Relaxed structures from a DFT study of Ag on Zn's site next to F on O's site in ZnO (P63mc)

They can include metastable forms and reference structures, such as a clean host or a free molecule. Learned potentials proposed many of the starting structures, and made any amorphous part.

A periodic cell (AgFO149Zn149, charge +1, net moment 1 μB), relaxed in HSE06:
300
Lattice="16.2469 0 0 -8.1234 14.0702 0 0 0 15.663" pbc="T T T"
Zn -0.031 1.965 0.011
Zn 3.346 1.975 0.039
Zn -1.637 4.711 -0.001
Zn 4.901 4.717 0.003
Zn 6.489 7.467 0.003
Zn -4.871 10.132 0.047
Zn 8.086 10.184 0.04
Zn -1.616 10.313 -0.001
Zn 3.224 13.132 -0.001
Zn 6.405 13.114 0.012
Zn -3.087 13.222 0.047
O -0.004 1.89 1.986
O 3.265 1.889 2.007
O 6.499 1.872 1.98
O 9.751 1.873 1.977
O 13.003 1.873 1.977
O -1.629 4.698 1.983
O 1.626 4.693 1.98
O 4.882 4.692 1.987
O 8.129 4.686 1.98
O 11.376 4.688 1.977
O -3.256 7.515 1.981
O -0.006 7.509 1.978
O 3.249 7.504 1.979
O 6.501 7.495 1.987
O 9.751 7.505 1.98
O -4.885 10.327 1.979
O -1.636 10.325 1.982
O 1.617 10.321 1.978
O 4.872 10.315 1.98
O 8.12 10.297 2.008
O -3.263 13.136 1.979
O -0.013 13.132 1.981
O 3.24 13.131 1.983
O 6.485 13.128 1.986
O -6.537 13.153 1.997
Zn 8.13 0.939 2.609
Zn 11.376 0.938 2.606
Zn 14.622 0.938 2.613
Zn 1.625 0.983 2.624
Zn 4.883 0.951 2.639
Zn 9.754 3.749 2.606
Zn 12.999 3.749 2.606
Zn -0.003 3.773 2.616
Zn 3.253 3.777 2.623
Zn 6.505 3.753 2.611
Zn -1.628 6.573 2.61
Zn 1.621 6.573 2.603
Zn 4.87 6.568 2.613
Zn 8.125 6.559 2.611
Zn 11.375 6.559 2.609
Zn -3.246 9.38 2.626
Zn -0.003 9.382 2.605
Zn 3.241 9.379 2.603
Zn 6.478 9.364 2.624
Zn 9.742 9.365 2.639
Zn -4.889 12.202 2.593
Zn -1.623 12.19 2.626
Zn 1.617 12.193 2.61
Zn 4.854 12.186 2.616
Zn 8.084 12.17 2.625
O 1.624 0.94 4.599
O 4.872 0.935 4.611
O 8.123 0.938 4.591
O 11.374 0.937 4.59
O 14.625 0.936 4.595
O -0.001 3.755 4.597
O 3.248 3.755 4.603
O 6.5 3.75 4.593
O 9.75 3.751 4.589
O 12.999 3.75 4.59
O -1.63 6.571 4.592
O 1.62 6.569 4.587
O 4.872 6.567 4.595
O 8.125 6.566 4.593
O 11.372 6.566 4.591
O -3.26 9.389 4.601
O -0.008 9.384 4.589
O 3.244 9.382 4.587
O 6.495 9.379 4.603
O 9.749 9.383 4.611
O -4.889 12.202 4.573
O -1.638 12.198 4.601
O 1.617 12.196 4.592
O 4.871 12.194 4.597
O 8.121 12.193 4.599
Zn -0.005 1.882 5.226
Zn 3.248 1.883 5.23
Zn 6.505 1.878 5.223
Zn 9.751 1.876 5.216
Zn 12.997 1.876 5.217
Zn -1.629 4.694 5.217
Zn 1.622 4.698 5.22
Zn 4.878 4.692 5.22
Zn 8.127 4.688 5.217
Zn 11.374 4.688 5.216
Zn -3.254 7.505 5.22
Zn -0.002 7.507 5.215
Zn 3.245 7.506 5.215
Zn 6.498 7.499 5.22
Zn 9.749 7.497 5.223
Zn -4.879 10.331 5.233
Zn -1.626 10.319 5.224
Zn 1.62 10.318 5.215
Zn 4.865 10.316 5.22
Zn 8.116 10.316 5.23
Zn -6.507 13.137 5.234
Zn -3.263 13.129 5.233
Zn -0.004 13.135 5.22
Zn 3.243 13.133 5.217
Zn 6.491 13.133 5.227
O 0.001 1.876 7.211
O 3.245 1.876 7.214
O 6.5 1.876 7.205
O 9.75 1.875 7.2
O 12.999 1.875 7.201
O -1.627 4.692 7.201
O 1.622 4.693 7.203
O 4.876 4.69 7.202
O 8.126 4.688 7.2
O 11.374 4.689 7.2
O -3.253 7.507 7.203
O -0.003 7.507 7.199
O 3.247 7.505 7.198
O 6.5 7.502 7.202
O 9.749 7.502 7.205
O -4.877 10.331 7.219
O -1.628 10.32 7.205
O 1.621 10.319 7.199
O 4.87 10.318 7.203
O 8.121 10.322 7.214
O -6.501 13.133 7.22
O -3.262 13.128 7.219
O -0.004 13.133 7.203
O 3.247 13.133 7.201
O 6.499 13.131 7.211
Zn 1.621 0.942 7.841
Zn 4.877 0.943 7.822
Zn 8.127 0.939 7.826
Zn 11.374 0.938 7.825
Zn 14.619 0.939 7.829
Zn -0.002 3.757 7.825
Zn 3.248 3.761 7.822
Zn 6.501 3.754 7.825
Zn 9.75 3.751 7.824
Zn 12.997 3.751 7.825
Zn -1.625 6.568 7.822
Zn 1.622 6.57 7.824
Zn 4.871 6.568 7.822
Zn 8.122 6.562 7.825
Zn 11.373 6.562 7.826
Zn -3.249 9.379 7.825
Zn 0 9.38 7.825
Zn 3.244 9.379 7.824
Zn 6.491 9.376 7.822
Zn 9.745 9.375 7.823
Zn -1.624 12.194 7.825
Zn 1.623 12.193 7.822
Zn 4.868 12.192 7.825
Zn 8.118 12.195 7.841
Zn -4.883 12.199 7.862
O 1.624 0.939 9.837
O 4.881 0.945 9.811
O 8.127 0.938 9.812
O 11.376 0.937 9.811
O 14.623 0.937 9.816
O 9.751 3.75 9.81
O 13 3.749 9.811
O 0.001 3.756 9.811
O 3.25 3.76 9.806
O 6.501 3.754 9.809
O -1.624 6.568 9.808
O 1.623 6.569 9.808
O 4.871 6.568 9.806
O 8.123 6.562 9.81
O 11.374 6.562 9.812
O -3.249 9.379 9.814
O -0.002 9.381 9.81
O 3.246 9.38 9.808
O 6.492 9.375 9.807
O 9.746 9.371 9.811
O -1.624 12.194 9.814
O 1.623 12.193 9.808
O 4.871 12.191 9.812
O 8.123 12.194 9.837
O -4.887 12.201 9.868
Zn -0.01 1.888 10.434
Zn 3.26 1.892 10.419
Zn 6.51 1.883 10.432
Zn 9.753 1.876 10.433
Zn 12.997 1.876 10.437
Zn -1.627 4.693 10.429
Zn 1.626 4.697 10.432
Zn 4.878 4.695 10.428
Zn 8.128 4.687 10.432
Zn 11.375 4.685 10.433
Zn -3.248 7.497 10.43
Zn 0 7.505 10.431
Zn 3.248 7.505 10.431
Zn 6.496 7.498 10.428
Zn 9.747 7.49 10.432
Zn -4.878 10.293 10.418
Zn -1.621 10.316 10.431
Zn 1.624 10.317 10.431
Zn 4.869 10.314 10.432
Zn 8.115 10.301 10.42
Zn -3.23 13.148 10.418
Zn 0.006 13.134 10.43
Zn 3.246 13.132 10.429
Zn 6.483 13.134 10.434
Zn -6.524 13.147 10.458
O -0.004 1.886 12.425
O 3.274 1.895 12.407
O 6.512 1.88 12.421
O 9.757 1.873 12.42
O 13.006 1.871 12.426
O -1.628 4.694 12.415
O 1.629 4.693 12.419
O 4.885 4.693 12.413
O 8.133 4.685 12.418
O 11.379 4.684 12.42
O -3.251 7.502 12.418
O -0.001 7.507 12.417
O 3.249 7.504 12.416
O 6.501 7.492 12.413
O 9.751 7.49 12.421
O -4.881 10.304 12.426
O -1.629 10.321 12.421
O 1.622 10.318 12.417
O 4.873 10.313 12.419
O 8.119 10.287 12.407
O -3.241 13.145 12.426
O 0 13.134 12.418
O 3.244 13.133 12.415
O 6.488 13.13 12.425
O -6.521 13.145 12.508
Zn -4.864 12.188 12.848
Zn 8.135 0.939 13.041
Zn 11.378 0.935 13.043
Zn 14.626 0.936 13.048
Zn 1.644 1.009 13.02
Zn 4.889 0.961 13.036
Zn 9.755 3.748 13.041
Zn 13.003 3.749 13.043
Zn -0.002 3.772 13.039
Zn 3.26 3.775 13.044
Zn 6.505 3.759 13.039
Zn -1.622 6.567 13.037
Zn 1.625 6.571 13.042
Zn 4.872 6.567 13.038
Zn 8.121 6.556 13.039
Zn 11.378 6.555 13.041
Zn -3.239 9.368 13.036
Zn 0.002 9.379 13.041
Zn 3.245 9.377 13.042
Zn 6.484 9.359 13.044
Zn 9.735 9.356 13.036
Zn 8.072 12.142 13.021
Zn -1.61 12.191 13.036
Zn 1.625 12.191 13.037
Zn 4.855 12.185 13.039
O 8.135 0.935 15.032
O 11.384 0.934 15.031
O 14.652 0.92 15.042
O 4.895 0.953 15.029
O 1.697 1.213 15.012
O 9.757 3.747 15.029
O 13.007 3.744 15.031
O -0.009 3.806 15.024
O 3.278 3.813 15.028
O 6.509 3.759 15.029
O -1.622 6.575 15.024
O 1.622 6.579 15.027
O 4.867 6.57 15.023
O 8.122 6.554 15.029
O 11.381 6.558 15.032
O 6.46 9.324 15.028
O -3.235 9.365 15.027
O -0.005 9.383 15.028
O 3.237 9.376 15.027
O 9.745 9.354 15.029
O 7.921 11.994 15.013
F -4.672 12.077 14.96
O -1.605 12.189 15.027
O 1.618 12.187 15.024
O 4.823 12.175 15.024
Ag -6.867 13.345 15.547
Zn 6.538 1.9 15.66
Zn 9.763 1.875 15.656
Zn 13.007 1.87 15.655
Zn 1.633 4.709 15.655
Zn 8.138 4.681 15.658
Zn 11.381 4.677 15.656
Zn -3.238 7.48 15.66
Zn 0.002 7.508 15.655
Zn 3.247 7.505 15.655
Zn 9.746 7.457 15.66
Zn 1.622 10.314 15.655
Zn 4.862 10.301 15.655
Zn 0.026 13.134 15.66

A periodic cell (AgFO149Zn149), relaxed in HSE06:
300
Lattice="16.2469 0 0 -8.1234 14.0702 0 0 0 15.663" pbc="T T T"
Zn 3.259 1.92 0.005
Zn -1.637 4.699 -0.001
Zn 4.886 4.707 0.002
Zn 8.128 4.687 -0.001
Zn -3.238 7.476 0.002
Zn 6.49 7.485 0.002
Zn -1.614 10.312 0.003
Zn 8.09 10.287 0.005
Zn 0.029 13.136 0.002
Zn 3.235 13.138 -0.001
Zn -4.869 10.136 0.054
Ag -6.692 13.243 0.123
Zn -3.09 13.219 0.054
O 0.001 1.884 1.984
O 3.257 1.884 1.992
O 6.494 1.871 1.984
O 9.745 1.877 1.983
O 12.998 1.875 1.981
O -1.632 4.695 1.986
O 1.625 4.692 1.978
O 4.881 4.692 1.989
O 8.125 4.689 1.984
O 11.37 4.691 1.983
O -3.251 7.505 1.986
O -0.003 7.505 1.982
O 3.249 7.504 1.981
O 6.5 7.496 1.989
O 9.75 7.511 1.983
O -4.865 10.313 1.989
O -1.626 10.319 1.988
O 1.622 10.319 1.982
O 4.872 10.317 1.978
O 8.12 10.308 1.992
O -3.241 13.126 1.989
O -0.002 13.133 1.986
O 3.241 13.135 1.986
O 6.492 13.127 1.984
O -6.484 13.123 2.345
Zn 4.866 0.945 2.629
Zn 8.124 0.94 2.61
Zn 11.374 0.94 2.606
Zn 14.63 0.933 2.6
Zn 12.996 3.749 2.606
Zn -0.002 3.758 2.602
Zn 3.25 3.762 2.608
Zn 6.5 3.751 2.61
Zn 9.749 3.751 2.61
Zn -1.623 6.566 2.612
Zn 1.625 6.566 2.602
Zn 4.871 6.567 2.61
Zn 8.125 6.565 2.61
Zn 11.371 6.564 2.61
Zn -3.235 9.37 2.632
Zn 0.005 9.377 2.61
Zn 3.25 9.38 2.601
Zn 6.49 9.374 2.608
Zn 9.738 9.383 2.629
Zn -1.608 12.186 2.632
Zn 1.626 12.192 2.612
Zn 4.868 12.193 2.602
Zn 1.626 0.969 2.652
Zn -4.845 12.177 2.668
Zn 8.097 12.177 2.652
O 4.879 0.935 4.608
O 8.125 0.938 4.594
O 11.369 0.939 4.591
O 14.618 0.94 4.59
O 1.626 0.972 4.65
O -0.004 3.761 4.589
O 3.254 3.76 4.594
O 6.501 3.751 4.594
O 9.748 3.752 4.595
O 12.994 3.754 4.591
O -1.625 6.569 4.595
O 1.623 6.569 4.588
O 4.872 6.567 4.594
O 8.125 6.564 4.594
O 11.373 6.565 4.594
O -3.245 9.374 4.608
O -0.001 9.38 4.594
O 3.246 9.379 4.588
O 6.494 9.372 4.594
O 9.753 9.377 4.608
O -1.618 12.193 4.608
O 1.622 12.192 4.595
O 4.864 12.193 4.589
O 8.095 12.175 4.65
O -4.837 12.172 4.658
Zn -0.013 1.887 5.224
Zn 3.258 1.889 5.234
Zn 6.505 1.879 5.222
Zn 9.749 1.877 5.22
Zn 12.994 1.877 5.21
Zn -1.628 4.692 5.215
Zn 1.623 4.692 5.21
Zn 4.877 4.693 5.217
Zn 8.125 4.689 5.221
Zn 11.372 4.688 5.22
Zn -3.249 7.496 5.226
Zn 0.002 7.503 5.218
Zn 3.247 7.505 5.215
Zn 6.497 7.499 5.217
Zn 9.748 7.497 5.222
Zn -1.621 10.316 5.229
Zn 1.626 10.317 5.218
Zn 4.871 10.318 5.21
Zn 8.116 10.304 5.234
Zn -6.498 13.131 5.169
Zn 0.007 13.136 5.226
Zn 3.246 13.134 5.215
Zn 6.482 13.137 5.224
Zn -4.87 10.304 5.253
Zn -3.235 13.135 5.253
O -0.009 1.884 7.209
O 3.258 1.884 7.218
O 6.506 1.879 7.205
O 9.747 1.877 7.204
O 12.989 1.88 7.195
O -1.629 4.693 7.2
O 1.624 4.695 7.195
O 4.878 4.692 7.201
O 8.125 4.689 7.205
O 11.371 4.69 7.204
O -3.25 7.501 7.21
O -0.001 7.504 7.204
O 3.248 7.505 7.201
O 6.498 7.499 7.201
O 9.748 7.496 7.205
O -4.871 10.31 7.236
O -1.621 10.316 7.212
O 1.624 10.318 7.204
O 4.869 10.316 7.195
O 8.12 10.306 7.218
O -6.495 13.13 7.189
O -3.241 13.133 7.236
O 0.002 13.134 7.21
O 3.244 13.134 7.2
O 6.487 13.135 7.209
Zn 1.622 0.937 7.799
Zn 4.881 0.947 7.829
Zn 8.127 0.94 7.833
Zn 11.373 0.938 7.827
Zn 14.613 0.943 7.818
Zn -0.001 3.76 7.822
Zn 3.248 3.764 7.823
Zn 6.499 3.755 7.829
Zn 9.749 3.752 7.83
Zn 12.997 3.752 7.827
Zn -1.622 6.564 7.83
Zn 1.625 6.567 7.827
Zn 4.872 6.567 7.826
Zn 8.121 6.564 7.829
Zn 11.373 6.562 7.833
Zn -3.241 9.373 7.837
Zn 0.005 9.377 7.832
Zn 3.249 9.379 7.827
Zn 6.488 9.375 7.823
Zn 9.744 9.369 7.829
Zn -4.881 12.198 7.828
Zn -1.615 12.19 7.837
Zn 1.627 12.193 7.83
Zn 4.866 12.19 7.822
Zn 8.123 12.197 7.799
O 1.622 0.945 9.793
O 4.884 0.945 9.812
O 8.125 0.939 9.818
O 11.371 0.938 9.812
O 14.612 0.944 9.797
O 0 3.764 9.803
O 3.248 3.765 9.805
O 6.499 3.754 9.814
O 9.748 3.752 9.816
O 12.996 3.753 9.812
O -1.623 6.566 9.815
O 1.625 6.568 9.812
O 4.872 6.567 9.81
O 8.121 6.564 9.814
O 11.373 6.564 9.818
O -3.241 9.374 9.823
O 0.002 9.378 9.817
O 3.247 9.379 9.812
O 6.487 9.374 9.805
O 9.747 9.368 9.812
O -4.875 12.194 9.834
O -1.615 12.19 9.823
O 1.625 12.193 9.815
O 4.863 12.188 9.803
O 8.116 12.193 9.793
Zn -0.01 1.884 10.409
Zn 3.249 1.886 10.408
Zn 6.505 1.883 10.442
Zn 9.751 1.877 10.44
Zn 12.995 1.877 10.44
Zn -1.625 4.688 10.437
Zn 1.623 4.692 10.44
Zn 4.872 4.693 10.438
Zn 8.123 4.69 10.438
Zn 11.374 4.687 10.44
Zn -3.248 7.495 10.441
Zn 0.002 7.501 10.439
Zn 3.249 7.504 10.438
Zn 6.495 7.504 10.438
Zn 9.745 7.495 10.442
Zn -4.876 10.298 10.411
Zn -1.618 10.314 10.443
Zn 1.628 10.317 10.439
Zn 4.871 10.318 10.44
Zn 8.114 10.313 10.408
Zn -6.522 13.145 10.404
Zn -3.233 13.143 10.41
Zn 0.009 13.135 10.441
Zn 3.25 13.133 10.437
Zn 6.487 13.136 10.409
O -0.023 1.887 12.384
O 3.269 1.888 12.383
O 6.505 1.879 12.429
O 9.748 1.876 12.426
O 12.991 1.879 12.424
O -1.629 4.692 12.42
O 1.623 4.689 12.423
O 4.876 4.693 12.42
O 8.125 4.689 12.424
O 11.372 4.69 12.426
O -3.25 7.501 12.427
O 0 7.504 12.424
O 3.247 7.505 12.422
O 6.497 7.501 12.42
O 9.748 7.497 12.429
O -4.876 10.303 12.416
O -1.625 10.318 12.431
O 1.624 10.317 12.424
O 4.874 10.32 12.423
O 8.122 10.295 12.383
O -6.511 13.139 12.411
O -3.238 13.141 12.416
O 0.002 13.134 12.427
O 3.246 13.135 12.42
O 6.477 13.146 12.384
Zn -4.879 12.197 12.835
Zn 11.374 0.937 13.049
Zn 14.623 0.937 13.041
Zn 1.62 0.972 13.005
Zn 4.869 0.956 13.033
Zn -0.002 3.747 13.049
Zn 6.497 3.759 13.045
Zn 9.748 3.752 13.047
Zn 12.999 3.751 13.049
Zn -1.621 6.561 13.046
Zn 1.626 6.563 13.049
Zn 4.872 6.567 13.046
Zn 8.117 6.564 13.045
Zn -3.244 9.372 13.044
Zn 3.253 9.38 13.049
Zn 9.73 9.375 13.033
Zn -1.615 12.193 13.044
Zn 1.631 12.193 13.046
Zn 4.877 12.199 13.049
Zn 8.091 12.18 13.005
Zn 8.127 0.94 13.051
Zn 3.249 3.751 13.05
Zn 11.373 6.562 13.051
Zn 0.005 9.377 13.05
Zn 6.5 9.381 13.05
O 1.641 1.214 14.918
F -4.59 12.03 14.917
O 7.892 12.041 14.918
O 4.878 0.946 15.028
O 8.121 0.939 15.04
O 11.367 0.943 15.036
O 14.617 0.941 15.029
O -0.022 3.795 15.03
O 3.275 3.799 15.031
O 6.504 3.758 15.034
O 9.747 3.752 15.034
O 12.99 3.755 15.036
O -1.621 6.571 15.031
O 1.624 6.571 15.033
O 4.87 6.568 15.03
O 8.121 6.558 15.034
O 11.371 6.567 15.04
O 6.471 9.335 15.031
O -3.23 9.357 15.034
O 0.001 9.379 15.036
O 3.244 9.377 15.033
O 9.743 9.372 15.028
O -1.595 12.189 15.034
O 1.622 12.189 15.031
O 4.826 12.191 15.03
Zn 1.624 4.687 15.648
Zn 4.876 10.319 15.648
Zn -0.01 1.906 15.652
Zn 6.51 1.897 15.661
Zn 9.749 1.88 15.661
Zn 12.998 1.876 15.656
Zn 11.37 4.687 15.661
Zn 0.005 7.502 15.658
Zn 3.249 7.504 15.656
Zn 9.735 7.483 15.661
Zn 1.629 10.315 15.658
Zn 6.467 13.126 15.652

A periodic cell (AgFO149Zn149, charge +1, net moment 1 μB), relaxed in DD-r2SCAN (23.1% exact exchange):
300
Lattice="16.1289 0 0 -8.0644 13.968 0 0 0 15.5288" pbc="T T T"
Zn -0.028 1.951 0.011
Zn 3.327 1.965 0.043
Zn -1.626 4.679 -0.001
Zn 4.868 4.683 0.005
Zn 6.442 7.41 0.005
Zn -4.837 10.066 0.046
Zn 8.026 10.104 0.043
Zn -1.604 10.238 0.001
Zn 3.2 13.036 -0.001
Zn 6.361 13.016 0.011
Zn -3.072 13.124 0.046
O -0.002 1.875 1.971
O 3.243 1.875 1.996
O 6.452 1.857 1.966
O 9.681 1.859 1.962
O 12.911 1.858 1.961
O -1.617 4.665 1.968
O 1.614 4.658 1.965
O 4.848 4.657 1.973
O 8.071 4.652 1.965
O 11.295 4.654 1.962
O 3.225 7.449 1.964
O 6.455 7.441 1.973
O -3.233 7.463 1.967
O -0.007 7.455 1.963
O 9.681 7.451 1.966
O 1.605 10.246 1.963
O 4.837 10.24 1.965
O 8.062 10.222 1.996
O -4.851 10.255 1.965
O -1.626 10.25 1.969
O -3.242 13.041 1.965
O -0.015 13.036 1.967
O 3.216 13.036 1.968
O 6.439 13.032 1.971
O -6.489 13.058 1.972
Zn 4.848 0.942 2.62
Zn 8.072 0.932 2.587
Zn 11.295 0.931 2.584
Zn 14.518 0.93 2.591
Zn 1.615 0.973 2.601
Zn -0.003 3.744 2.594
Zn 3.229 3.749 2.603
Zn 6.459 3.725 2.589
Zn 9.684 3.721 2.584
Zn 12.905 3.72 2.584
Zn -1.617 6.526 2.588
Zn 1.609 6.525 2.58
Zn 4.834 6.521 2.591
Zn 8.068 6.512 2.589
Zn 11.293 6.511 2.587
Zn -3.225 9.315 2.606
Zn -0.005 9.314 2.583
Zn 3.218 9.312 2.58
Zn 6.432 9.296 2.603
Zn 9.673 9.298 2.62
Zn -4.857 12.116 2.574
Zn -1.615 12.103 2.606
Zn 1.604 12.105 2.588
Zn 4.82 12.098 2.594
Zn 8.029 12.082 2.601
O 1.608 6.522 4.549
O 3.22 9.314 4.549
O -4.855 12.115 4.538
O 1.612 0.931 4.561
O 4.837 0.927 4.578
O 8.064 0.931 4.554
O 11.292 0.931 4.552
O 14.52 0.928 4.559
O -0.001 3.727 4.56
O 3.224 3.727 4.568
O 6.453 3.722 4.556
O 9.68 3.723 4.552
O 12.904 3.723 4.552
O -1.619 6.524 4.555
O 4.836 6.519 4.558
O 8.067 6.518 4.556
O 11.29 6.518 4.554
O -3.238 9.322 4.566
O -0.009 9.317 4.552
O 6.448 9.312 4.568
O 9.679 9.315 4.578
O -1.628 12.11 4.566
O 1.605 12.108 4.555
O 4.836 12.105 4.56
O 8.064 12.106 4.561
Zn -0.003 1.867 5.183
Zn 3.223 1.868 5.188
Zn 6.457 1.864 5.18
Zn 9.68 1.862 5.171
Zn 12.904 1.862 5.172
Zn -1.617 4.66 5.172
Zn 1.609 4.664 5.176
Zn 4.843 4.658 5.175
Zn 8.068 4.653 5.172
Zn 11.292 4.653 5.171
Zn 6.452 7.444 5.175
Zn 9.679 7.443 5.18
Zn -3.231 7.452 5.177
Zn -0.003 7.453 5.17
Zn 3.222 7.452 5.169
Zn -1.615 10.244 5.181
Zn 1.608 10.243 5.17
Zn 4.83 10.242 5.176
Zn 8.058 10.242 5.188
Zn -4.844 10.258 5.194
Zn -6.461 13.042 5.195
Zn -3.242 13.033 5.194
Zn -0.005 13.039 5.177
Zn 3.22 13.038 5.172
Zn 6.445 13.037 5.183
O 6.453 1.862 7.147
O 9.679 1.861 7.14
O 12.905 1.861 7.141
O -1.615 4.658 7.142
O 1.61 4.66 7.143
O 4.841 4.656 7.143
O 8.067 4.654 7.14
O 11.292 4.655 7.14
O 6.453 7.447 7.143
O 9.678 7.448 7.147
O -3.23 7.454 7.145
O -0.003 7.452 7.139
O 3.223 7.451 7.138
O -1.617 10.245 7.148
O 1.609 10.244 7.139
O 4.834 10.243 7.143
O -0.006 13.038 7.145
O 3.223 13.037 7.142
O 0.002 1.862 7.153
O 3.22 1.862 7.157
O 8.062 10.248 7.157
O -4.842 10.259 7.164
O -6.454 13.038 7.166
O -3.241 13.032 7.164
O 6.453 13.035 7.153
Zn 1.609 0.935 7.78
Zn 4.841 0.936 7.758
Zn 8.069 0.933 7.76
Zn 11.291 0.932 7.758
Zn 14.513 0.932 7.762
Zn -0.002 3.73 7.758
Zn 3.225 3.734 7.754
Zn 6.454 3.727 7.758
Zn 9.68 3.723 7.758
Zn 12.903 3.723 7.758
Zn -1.614 6.52 7.755
Zn 1.61 6.523 7.757
Zn 4.835 6.52 7.754
Zn 8.063 6.514 7.758
Zn 11.291 6.513 7.76
Zn -3.227 9.312 7.761
Zn 0 9.312 7.758
Zn 3.22 9.311 7.757
Zn 6.443 9.308 7.754
Zn 9.674 9.307 7.758
Zn -4.849 12.111 7.807
Zn -1.614 12.106 7.761
Zn 1.611 12.105 7.755
Zn 4.833 12.104 7.758
Zn 8.059 12.106 7.78
O 4.846 0.938 9.731
O 8.069 0.931 9.731
O 11.294 0.931 9.729
O 14.517 0.93 9.734
O 0.001 3.73 9.729
O 3.226 3.734 9.724
O 6.454 3.727 9.728
O 9.681 3.722 9.728
O 12.905 3.721 9.729
O -1.613 6.521 9.726
O 1.611 6.522 9.726
O 4.835 6.52 9.723
O 8.064 6.514 9.728
O 11.292 6.514 9.731
O -3.226 9.312 9.735
O -0.002 9.313 9.728
O 3.221 9.312 9.726
O 6.443 9.307 9.724
O 9.675 9.302 9.731
O -1.613 12.106 9.735
O 1.611 12.104 9.726
O 4.835 12.102 9.729
O 1.612 0.931 9.761
O -4.854 12.114 9.798
O 8.064 12.106 9.761
Zn -0.011 1.876 10.345
Zn 3.237 1.879 10.33
Zn 6.463 1.87 10.344
Zn 9.683 1.862 10.345
Zn 12.902 1.863 10.349
Zn -1.615 4.66 10.339
Zn 1.614 4.663 10.342
Zn 4.843 4.661 10.338
Zn 8.069 4.653 10.343
Zn 11.293 4.651 10.345
Zn -3.225 7.443 10.342
Zn 6.449 7.443 10.338
Zn 9.676 7.435 10.344
Zn 0 7.451 10.342
Zn 3.224 7.45 10.341
Zn -4.843 10.218 10.334
Zn -1.61 10.241 10.343
Zn 1.612 10.242 10.342
Zn 4.833 10.238 10.342
Zn 8.055 10.224 10.33
Zn 0.006 13.039 10.342
Zn 3.221 13.036 10.339
Zn 6.434 13.039 10.345
Zn -3.207 13.053 10.334
Zn -6.479 13.052 10.384
O -0.005 1.875 12.321
O 3.253 1.884 12.302
O 6.466 1.866 12.318
O 9.687 1.859 12.317
O 12.912 1.857 12.323
O 8.074 4.65 12.314
O 11.297 4.649 12.317
O -1.617 4.661 12.31
O 1.617 4.659 12.314
O 4.851 4.66 12.308
O -3.228 7.448 12.315
O 3.225 7.45 12.312
O 6.454 7.437 12.308
O 9.681 7.434 12.318
O -0.002 7.452 12.313
O -4.847 10.23 12.328
O -1.618 10.246 12.318
O 1.61 10.243 12.313
O 4.837 10.237 12.314
O 8.059 10.209 12.302
O 0 13.039 12.315
O 3.219 13.037 12.31
O 6.438 13.034 12.321
O -3.219 13.05 12.328
O -6.478 13.052 12.422
Zn -4.83 12.1 12.748
Zn 8.077 0.932 12.931
Zn 11.296 0.927 12.932
Zn 14.52 0.928 12.937
Zn 1.633 1.01 12.911
Zn 4.854 0.956 12.925
Zn -0.002 3.747 12.928
Zn 3.237 3.749 12.934
Zn 6.459 3.732 12.928
Zn 9.684 3.72 12.93
Zn 12.909 3.721 12.932
Zn -1.611 6.52 12.926
Zn 1.613 6.524 12.931
Zn 4.836 6.52 12.926
Zn 8.061 6.508 12.928
Zn 11.296 6.506 12.931
Zn -3.216 9.3 12.926
Zn 0.001 9.311 12.93
Zn 3.221 9.309 12.931
Zn 6.436 9.29 12.934
Zn 9.663 9.286 12.925
Zn 8.006 12.049 12.911
Zn -1.598 12.102 12.926
Zn 1.613 12.102 12.926
Zn 4.818 12.096 12.928
F -4.641 11.991 14.837
O 4.86 0.946 14.903
O 8.076 0.927 14.906
O 11.304 0.926 14.905
O 14.551 0.911 14.916
O 1.689 1.211 14.886
O 6.462 3.731 14.903
O 9.687 3.719 14.903
O 12.914 3.715 14.905
O -0.009 3.78 14.898
O 3.256 3.788 14.901
O -1.611 6.529 14.898
O 1.61 6.531 14.901
O 4.831 6.523 14.896
O 8.064 6.506 14.903
O 11.299 6.51 14.906
O -3.213 9.3 14.901
O -0.005 9.315 14.902
O 3.213 9.308 14.901
O 6.411 9.254 14.901
O 9.674 9.286 14.903
O 7.86 11.899 14.886
O -1.597 12.1 14.901
O 1.605 12.098 14.898
O 4.786 12.086 14.898
Ag -6.804 13.24 15.399
Zn 6.491 1.885 15.527
Zn 9.694 1.86 15.521
Zn 12.917 1.854 15.52
Zn 8.08 4.647 15.524
Zn 11.3 4.642 15.521
Zn 1.622 4.675 15.521
Zn -3.215 7.429 15.527
Zn 9.677 7.404 15.527
Zn 0.002 7.454 15.521
Zn 3.223 7.451 15.52
Zn 1.61 10.239 15.521
Zn 4.827 10.226 15.521
Zn 0.023 13.037 15.527
